First-principles data

| formula | space group | method | result |
|---|---|---|---|
| La₄NiO₈ | No. 65 | PBEsol+U | calculated minimum vertical band gap 0.840 eV |
| D022 niobium trialuminide | No. 139 | PBEsol | optical reflectivity at a wavelength of 589 nm 52.23 %; index of refraction n for 589 nm light 4.583; imaginary part of the refractive index at 589 nm 2.684; index of refraction n for 193 nm light 1.234; imaginary part of the refractive index at 193 nm 3.201 |